chalcopyrite BeSiAs2 [I-42d] by r²SCAN => formation energy -0.30 eV per atom
ClErMoO4 [C2/m, No. 12], Er monovacancy by r2SCAN with HSE06 band edges (remark: further charges may be stable; 4f levels left out) => (+/-) charge transition level above the VBM 0.54 eV, (+/-) charge transition level below the CBM 3.22 eV, (-/2-) charge transition level above the VBM 1.83 eV, (-/2-) charge transition level below the CBM 1.92 eV, (2-/3-) charge transition level above the VBM 2.25 eV, (2-/3-) charge transition level below the CBM 1.51 eV
SrVO2(SeO3)F [Pbca], Li on Sr's site, in the growth that favours it most by r2SCAN with HSE06 band edges (remark: further charges may be stable) => formation energy in the +1 charge state with the Fermi level at the valence band maximum 0.93 eV, formation energy in the -1 charge state with the Fermi level at the valence band maximum 3.42 eV
CsScMo2O8 [P-3m1], F on O's site, site 2d at 1/3 2/3 0.06, in the growth that favours it most by r2SCAN with HSE06 band edges (remark: further charges may be stable) => formation energy in the +1 charge state with the Fermi level at the valence band maximum -2.40 eV, formation energy in the 0 charge state with the Fermi level at the valence band maximum 1.57 eV
GaO6Sr2Ta [I4/m, No. 87], O monovacancy, site 4e at 0 0 0.25 by r2SCAN with HSE06 band edges (remark: further charges may be stable) => emission bandwidth at 300 K for hole capture by a center of charge 0 0.77 eV
zinc-blende SZn [F-43m, No. 216], La(i) diffusion, charge state +3 by HSE06 => 3D migration energy barrier Em 0.91 eV
Ag2MgSSe3Si [Cm, No. 8] by r²SCAN => E above hull 54 meV atom⁻¹, atomization energy per atom 3.47 eV per atom, calculated density 4.60 g/cc
monoclinic HfO2 [P21/c, No. 14], complex formed by a Si-for-Hf substitution and a Mg-for-Hf substitution by HSE06 (remark: some electrons of Mg_Hf–Si_Hf(-3) may be the host's own) => net magnetic moment of the defect with charge -3 1 Bohr magnetons